First-principles data

| Formula | Space group | Theory | Result |
|---|---|---|---|
| Cu3 Pd12 Pt1 | P4/mmm, no. 123 | DFT-r2SCAN | magnetic polarization J 0.14 T; degree of spin polarisation at the Fermi energy -26 % |
| As1 Ba1 F1 Mn1 | P4/nmm, no. 129 | DFT-r2SCAN | mean Bader basin volume V_Bader of Ba 25.1 Å3; mean Bader basin volume V_Bader of Mn 14.6 Å3; mean Bader basin volume V_Bader of As 32.7 Å3; mean Bader basin volume V_Bader of F 15.1 Å3 |
| Mg2 Zr1 | Cmcm, no. 63 | DFT-r2SCAN | ε1 at 633 nm -9.9; imaginary part of the relative permittivity at 633 nm 20 |
| Au6 Ca1 Pd6 | Immm, no. 71 | DFT-r2SCAN | heat of formation -0.2 eV per atom |
| Sb2 Te3 | Fdd2, no. 43 | r2SCAN+rVV10 | shortest Sb–Te distance 2.89 Å |
| YMg2Ni9 | R-3m | DFT-r2SCAN | ħω_p 3.49 eV; Fermi-surface rms average of vF 3.02 ×10⁵ m/s; ρλ 13.9 ×10⁻¹⁶ Ω m²; smallest principal plasma frequency 3.14 eV; max. plasma freq. 3.65 eV; product of resistivity and electron mean free path along the most favourable axis 13.0 ×10⁻¹⁶ Ω m² |
| Br8 H2 K1 Os1 | P-1, no. 2 | r2SCAN+rVV10 | volume per atom 29 Å3/atom |
| CoSn3(PO4)4 | Pm | r2SCAN+U | n(P 3p) per atom summed over filled states 1.1; phosphorus 3p band centre (filled states only, valence band top at zero) -7.25 eV; n(O 2p) per atom summed over filled states 5.0; oxygen 2p band centre (filled states only, valence band top at zero) -5.10 eV |
| Y2Rh4Ge3Sb | P-4m2 | DFT-r2SCAN | Im ε_inter at ħω = 3 eV 9.8; Im ε_inter at ħω = 5 eV 7.6 |
| Ba1 O13 Ti6 | P-1, no. 2 | DFT-HSE06 | theoretical smallest direct band-gap energy Eg,dir 4.33 eV; theoretical band gap including spin-orbit coupling 4.31 eV |
| La4Pd2Cu5 | P2/m | DFT-r2SCAN | minimum Cu–Cu interatomic distance 2.37 Å; shortest Pd–Cu distance 2.54 Å; shortest La–Cu distance 2.95 Å; shortest La–Pd distance 3.00 Å |
| Sc2Au | Pnma | DFT-r2SCAN | ħω_p 1.94 eV; Fermi-surface rms average of vF 2.48 ×10⁵ m/s; ρλ 36.3 ×10⁻¹⁶ Ω m²; smallest principal plasma frequency 1.49 eV; max. plasma freq. 2.47 eV; product of resistivity and electron mean free path along the most favourable axis 26.7 ×10⁻¹⁶ Ω m² |
| Cu1 Lu1 O3 | Pnma, no. 62 | DFT-r2SCAN | effective mass of electrons 1.40 mₑ |
| Co1 Fe6 Pd12 | R-3, no. 148 | DFT-r2SCAN | resistivity–mean free path product along the worst axis 14.0 ×10⁻¹⁶ Ω m²; degree of spin polarization of the current 83 % |
| Ba1 C2 Mn1 O6 | R-3, no. 148 | r2SCAN+U | 11 component of the elastic stiffness tensor in Voigt notation 158 GPa; 12 component of the elastic stiffness tensor in Voigt notation 68.5 GPa; 13 component of the elastic stiffness tensor in Voigt notation 49.2 GPa; 33 component of the elastic stiffness tensor in Voigt notation 70.8 GPa; 44 component of the elastic stiffness tensor in Voigt notation 19.5 GPa; 14 component of the elastic stiffness tensor in Voigt notation 12.8 GPa |
| Bi1 Ca1 In2 O6 | R3, no. 146 | r2SCAN shifted to the HSE06 gap | theoretical onset energy in excess of the band gap Eg 0.41 eV; direct optical absorption onset E_onset at 10 μm⁻¹ 1.28 eV; direct-transition absorption coefficient α(589 nm) 0.00 per μm; η_max of an ideal 0.5 μm thick solar cell (direct transitions only) 12.0 % |